{"formula": "the gas-phase reaction Sn(NMe2)4 + H2O → Sn(NMe2)3(OH) + HNMe2", "xc": "ωB97M-V//PBE0-D3(BJ)", "remark": "not checked against measurements", "reaction enthalpy at 298 K [kJ/mol]": -23.6, "Gibbs free energy of reaction at 298 K and 1 bar [kJ/mol]": -39, "Gibbs free energy of reaction at 500 K and 1 bar [kJ/mol]": -50, "Gibbs free energy of reaction at 700 K and 1 bar [kJ/mol]": -61}
{"formula": "β-Si3N4(0001) surface with OH and NH densities of 6.0 and 6.0 nm⁻², respectively", "case": "reaction Ru(tmm)(CO)3 → Ru(tmm)(CO)2* + CO (Ru(tmm)(CO)3 = tricarbonyl(trimethylenemethane)ruthenium), 10 Pa gas pressure, 1.50 nm² cell", "xc": "transition-state theory on r2SCAN+rVV10", "remark": "this method missed its lab check on sticking probabilities; the slab has a lower form; with estimated vibrations", "Arrhenius activation energy for reaction from the adsorbed state (250 °C) [eV]": 1.78, "log10 of the forward prefactor in s⁻¹ at 250 °C, with the adsorbed state as the initial state": 13.3, "lg(k/s⁻¹) for the reaction starting from the adsorbed state, 250 °C": -3.8, "log10(k_−1/s⁻¹) for the reverse step at 250 °C": 7.9, "log10 of the reactive sticking coefficient at 250 °C": -15.8}
{"formula": "silicon-I", "case": "Si–B complex (Si_i–B_Si), charge 0, spin 1/2, about Cs symmetry, nucleus: Si with 1 B at 2.02 Å and 3 Si at 2.35 to 2.38 Å, 2.02 Å from the atom with the most spin", "xc": "DD-PBE0 on HSE06 geometries", "remark": "this charge is never the stable one", "N↑ − N↓ in the atom's Voronoi cell [electrons]": 0.014}
{"formula": "the reaction CHCHCCHCHC* → CCHCHC* + C2H2* on Co(0001)", "xc": "r2SCAN+rVV10//rev-vdW-DF2", "remark": "not checked against measurements; its magnetic state may differ from rev-vdW-DF2's", "reaction energy for separately adsorbed reactants and products [eV]": -0.18}
{"formula": "HF on Mo(110)", "xc": "r2SCAN+rVV10//rev-vdW-DF2", "remark": "the same calculation in rev-vdW-DF2 missed its lab check on binding energies", "Gibbs adsorption energy within the harmonic approximation at 200 °C and 10 Pa [eV]": 0.53, "Gibbs adsorption energy within the harmonic approximation at 300 °C and 10 Pa [eV]": 0.72, "Gibbs adsorption energy within the harmonic approximation at 400 °C and 10 Pa [eV]": 0.91}
{"formula": "gaseous TeOBr⁻", "case": "singlet, anion of: bromooxotellurium", "xc": "PBE0-D3(BJ)//ωB97X-D3(BJ)", "remark": "a ground state's spin is unsure", "singlet–triplet electronic energy gap (ET − ES) [eV]": 0.00}
{"formula": "amorphous SiO2 with 4.1 Si-CH3 per nm²", "case": "recoil ejection of Si(CH3)2 from the surface, 15.83 eV center-of-mass recoil of Si(CH3)2 along the outward normal, with its Si atom 2.64 Å below the highest atom and 2 Si-O bonds to the substrate, cell area 1.45 nm², T = 0 K, one trajectory", "xc": "r2SCAN molecular dynamics", "remark": "a learned potential made the glass", "potential energy change at 7.45 fs [eV]": 1.96, "potential energy change at 15.94 fs [eV]": 4.49, "potential energy change at 24.02 fs [eV]": 5.93, "potential energy change at 35.1 fs [eV]": 6.97, "potential energy change at 46.32 fs [eV]": 7.63, "potential energy change at 57.96 fs [eV]": 8.40}
{"formula": "gaseous PdOBr⁻", "case": "triplet, anion of: bromooxopalladium", "xc": "ωB97X-D3(BJ)", "distance between the palladium and oxygen atoms [Å]": 1.806, "distance between the palladium and bromine atoms [Å]": 2.438, "angle subtended at Pd by Br and O [deg]": 180}
{"formula": "bond cleavage in isolated ZrCl2(NH2)2⁻ giving ZrCl2(NH2)⁻ + NH2", "xc": "ωB97M-V//ωB97X-D3(BJ)", "remark": "not checked against measurements", "dissociation energy (T = 0 K) [eV]": 3.82}
{"formula": "aqueous conversion of [As(HO2)3(OH)3]⁻ (octahedral, singlet, ligand bound by 3 O, protonated at O ×3) to [AsO(HO2)3(OH)]⁻ (trigonal bipyramidal, singlet, ligand bound by 3 O, protonated at O ×3)", "case": "balanced by liquid water; ligand, in any protonation state: peroxide", "xc": "ωB97M-V/SMD//B3LYP-D4 with no outer waters", "remark": "not checked against measurements", "ΔG° at 25 °C [kJ/mol]": 6.9}
{"formula": "initially clean w-ZnO(10-10) after exchanging 4.5 O per nm² for 2 Cl each", "case": "reaction O(surface) + 2 HCl(g) → 2 Cl(surface) + H2O(g), 1.34 nm² slab cell", "xc": "rev-vdW-DF2//r2SCAN+rVV10", "remark": "not checked against measurements; a rebuilt layer, which a real surface needn't reach", "avg. reaction energy, zero to current coverage [eV]": -2.15, "average reaction energy from 3.0 per nm² to this coverage [eV]": -1.80}
{"formula": "P diffusion along the Σ9 (221)[1-10] symmetric tilt grain boundary in fcc Cu", "xc": "r2SCAN", "remark": "this method missed its lab check", "E_segr vs the solute in its ground-state site in bulk Cu (<0 = bound) [eV]": -0.60}
{"formula": "HfF4(100) facet", "case": "reaction Hf* + 4 F* + CH3OH(g) → Hf vacancy + HfF3(OCH3)(g) + HF(g) at a top Hf atom (originally bonded to 6 F), 1.52 nm² slab cell", "xc": "HSE06-D3(BJ)//r2SCAN+rVV10", "remark": "r2SCAN+rVV10 missed its lab check on which materials etch", "overall ΔE per removed atom [eV]": 3.54}
{"formula": "palladium cluster (n = 5) on a bare theta-phase TaN(0001) substrate with an tantalum-terminated surface", "case": "most stable structure located, not reacted with the substrate", "xc": "r2SCAN+rVV10", "remark": "this method missed its lab check; a larger cell may hold a lower, longer shape; the program warned about an electronic state; the slab's magnetism may be an artefact; this method wrongly makes the bulk metal magnetic; a cluster changed between flat and heaped in this method", "energy per atom relative to the bulk metal [eV]": -1.02}
{"formula": "a-WO3 surface (4.1 OH nm⁻²) representing the native oxide of tungsten", "case": "reaction O-H* + Ru(EtCp)2 → O-Ru(EtCp)* + EtCpH (Ru(EtCp)2 = bis(ethylcyclopentadienyl)ruthenium) at a full inhibitor layer of (dimethylamino)trimethylsilane (bound by SiMe3(NMe2) + H* → SiC3H9* + C2H7N; 2.7 per nm²), 10 Pa gas pressure, 1.46 nm² cell", "xc": "transition-state theory on r2SCAN+rVV10", "remark": "not checked against measurements; a higher saddle may lie on the way; an unconfirmed saddle; one patch of a glass that a learned potential made; with estimated vibrations", "Arrhenius activation energy for reaction from the adsorbed state (250 °C) [eV]": 3.42, "log10 of the forward prefactor in s⁻¹ at 250 °C, with the adsorbed state as the initial state": 13.2, "lg(k/s⁻¹) for the reaction starting from the adsorbed state, 250 °C": -19.8, "log10(k_−1/s⁻¹) for the reverse step at 250 °C": 10.9, "log10 of the reactive sticking coefficient at 250 °C": -32.7}
{"formula": "the gas-phase reaction ZrCl3(Me-amd) → ZrCl3 + Me-amd", "case": "Me-amd: N,N'-dimethylacetamidinato", "xc": "ωB97M(2)//PBE0-D3(BJ)", "remark": "not checked against measurements", "bond strength as the dissociation enthalpy at T = 298 K [kJ/mol]": 466.3}
{"formula": "face-centered cubic iridium", "case": "diffusion of Ir-site Mo via Ir vacancies, path: the lowest for long-range travel", "xc": "RPBE", "remark": "a rival form or path lies close; the same calculation in PBEsol missed its lab check", "lowest eigenvalue of the saddle-point elastic dipole tensor relative to the orientation-averaged ground state (positive for lattice expansion) [eV]": 2.0, "intermediate principal component of the activation elastic dipole, saddle point minus orientation-averaged ground state (positive if it expands the crystal) [eV]": 2.0, "largest eigenvalue of ΔPij = Pij(saddle) − ⟨Pij(ground state)⟩ averaged over orientations (positive for lattice expansion) [eV]": 15.9}
{"formula": "saddle point for F migration into the Ni/Si-terminated (111) surface of NiSi", "case": "axes b < a < c, the most weakly bound atom of an adsorbed layer of 10.4 F atoms/nm² (8 per cell), with the others left on the surface, between its most stable site on the surface and that up to 2.15 Å deep", "xc": "rev-vdW-DF2", "remark": "the saddle leads to a state with another adatom moved", "F vibrational frequency (lower of two transverse modes, frozen lattice) [cm⁻¹]": 196}
{"formula": "SiH3Cl* → SiH3* + Cl* step on the Si-terminated IrSi(011) slab (axes b < a < c)", "xc": "RPBE//rev-vdW-DF2", "remark": "no saddle, as the path falls straight to the products; further bonds break past the saddle; the reactant is unbound in this method, so this means little", "activation energy along the proposed path, from the adsorbed reactant [eV]": 0.05}
{"formula": "baddeleyite (zirconium dioxide)", "case": "H–F complex (H_i–F_O), global-minimum configuration found for each charge state", "xc": "HSE06", "remark": "not checked against measurements", "defect relaxation volume for q = 0 [Å3]": 1.5, "slope of the defect formation energy versus biaxial strain in the (001) plane (tensile positive) for charge state 0 [meV/%]": -46, "dE_f/dε (uniaxial stress ∥ [100], tensile ε > 0, q = 0) [meV/%]": -25}
{"formula": "amorphous Ga-Zn oxide (Ga:Zn = 1:2)", "case": "Ga atom (bonded to 4 O at 1.81 to 1.88 Å) (the higher in coupling of 2 such), defect-free, quenched sample 1", "xc": "HSE06 on r2SCAN geometries", "remark": "such values missed their lab check; a learned potential made the glass", "⁷¹Ga QCC (C_Q) [MHz]": 16.2}
{"formula": "gas-phase reaction SnEtCl3 → SnHCl3 + C2H4", "xc": "r2SCAN-D4//PBE0-D3(BJ)", "remark": "not checked against measurements", "reaction enthalpy at 298 K [kJ/mol]": 139.4}
{"formula": "pristine TiN(100)", "case": "reaction [C4H7O]* + Ru(EtCp)2 → EtCp* + [C4H7O]Ru(EtCp)* (Ru(EtCp)2 = bis(ethylcyclopentadienyl)ruthenium) at a full inhibitor layer of butanal (bound by butanal → C4H7O* + ½ H2; 5.6 per nm²), less one molecule per cell,, in-plane cell area 1.78 nm²", "xc": "r2SCAN+rVV10", "remark": "not checked against measurements; from a constrained structure, not a true saddle", "transition-state energy relative to the separated reactants [eV]": 3.68, "activation barrier relative to the adsorbed state [eV]": 4.37}
{"formula": "amorphous oxide with a metal composition of In:Ga:Zn = 5:1:6", "case": "In atom (with a share of the trapped electrons; neighbours O at 2.15, 2.17, 2.18, 2.22 and 2.29 Å; nearest metal In at 2.94 Å; 1.89 Å from the defect) at an O vacancy holding one H (charge -1; as H on metal; the missing O was bonded to 2 In and 2 Zn; nearest metals In at 1.6 Å, In at 1.9 Å, In at 2.5 Å, Zn at 2.5 Å and Zn at 2.8 Å)", "xc": "LAK ΔSCF on r2SCAN geometries", "remark": "not checked against measurements; a learned potential made the glass; it may ionize in a larger cell; metals trap two of the electrons, and in HSE06 such forms are almost never as stable as charge +1; includes a lasting rearrangement of the glass; without the cell's charged background, about 0.2 eV higher per unit of positive charge", "In 3d core-level shift (CLS) from the mean In binding energy in the pristine film [eV]": -0.57}
{"formula": "HfO2 (monoclinic, (001) orientation) between TiN(111) electrode layers", "case": "O atom (bonded to 2 Hf at 2.11 to 2.36 Å and 3 Ti at 2.12 to 2.38 Å; 1.4 Å outside the electrode's outer plane) in a stack", "xc": "r2SCAN ΔSCF", "remark": "atoms' shifts narrowly missed their lab check; one small model of the interface; the oxide's binding energies are probably too high", "Fermi-level-referenced O 1s binding energy (calibrated with one measured line) [eV]": 531.66}
{"formula": "HF-covered GaAs(110) (0.7 HF/nm², initially bare)", "case": "1.35 nm² slab cell", "xc": "r2SCAN+rVV10", "avg. Bader partial charge, added F on 1 Ga [e]": -0.75, "mean F-Ga bond length for added fluorine bonded to 1 Ga [Å]": 1.775}
{"formula": "interfacial In in the Cu(111)/TaN(111) coincidence cell (rocksalt TaN terminated by Ta)", "case": "1 solute per 0.72 nm², 13:9 surface unit cell match, twist angle 13.9°, TaN strain -2.3% and -2.3%", "xc": "PBEsol", "remark": "the same calculation in r2SCAN missed its lab check; an idealized interface, with no sites tried inside the TaN; the partner has distorted; the conductor would break within itself first", "Rice-Wang change in work of separation per solute atom, solute on the TaN fracture surface (negative if embrittling) [eV]": -0.76}
{"formula": "reaction Rh(EtCp)(CO)2* + H* → Rh(CO)2* + EtCpH* on Rh(111)", "case": "EtCpH: 1-ethylcyclopentadiene", "xc": "optB88-vdW//rev-vdW-DF2", "remark": "the same calculation in rev-vdW-DF2 missed its lab check; the path may rise further; only an estimate, as no saddle converged", "activation energy Ea (reference: reactants adsorbed separately) [eV]": 1.13}
{"formula": "scission of surface-bound CH3C(O)2CHC(CH3)O into surface-bound CH3C(CH)O and CH3C(O)O on Ni(111)", "xc": "harmonic transition-state theory on optB88-vdW//rev-vdW-DF2", "remark": "the same calculation in rev-vdW-DF2 missed its lab check on barriers", "log10(kf/s⁻¹) at 200 °C": 11.0, "log10(kf/s⁻¹) at 300 °C": 11.5, "log10(kf/s⁻¹) at 400 °C": 11.8, "log10 of the reverse rate constant in s⁻¹ at 300 °C, per site at unit coverages": -2.0}
{"formula": "CH2CC* → CH2C* + C* on the Mo/N-terminated β-Mo2N(001) surface", "xc": "harmonic transition-state theory on rev-vdW-DF2", "remark": "this method missed its lab check on barriers; the program warned about an electronic state", "log10(kf/s⁻¹) at 200 °C": -3.6, "log10(kf/s⁻¹) at 300 °C": -0.5, "log10(kf/s⁻¹) at 400 °C": 1.7}
{"formula": "hydroxyl-terminated monoclinic HfO2(-111) with 2.3 terminal and 2.3 bridged OH per nm²", "case": "band of the bend of OH bonded to Hf (one mode per cell) at the reacting site before the step O-H* + SiMe2(NMe2)2 → O-SiMe2(NMe2)* + HNMe2, 1.3 nm² per periodic cell", "xc": "rev-vdW-DF2", "remark": "such values missed their lab check in r2SCAN+rVV10", "harmonic frequency ω [cm⁻¹]": 679}
{"formula": "amorphous In-Ga-Zn oxide (In:Ga:Zn = 2:2:1)", "case": "In atom (with a share of the trapped electrons; neighbours O at 2.11, 2.19, 2.22 and 2.24 Å; nearest metal In at 2.86 Å; 2.38 Å from the defect) at interstitial H (charge -1; as a hydroxyl; nearest metals Ga at 2.3 Å, In at 2.4 Å, In at 2.4 Å, Zn at 2.5 Å and Ga at 2.5 Å)", "xc": "HSE06 on r2SCAN geometries", "remark": "such values missed their lab check, which had only other elements; a learned potential made the glass; it may ionize in a larger cell; metals trap two of the electrons, and in HSE06 such forms are almost never as stable as charge +1", "¹¹⁵In NQCC (C_Q) [MHz]": 264, "quadrupole asymmetry parameter η": 0.24}